Simulation summary

Q: What does r²SCAN give for the (100) face of tetragonal LaCoBN (space group P4/nmm) (12.9 Å thick film)?
A: The calculated energy gap is 0.00 eV.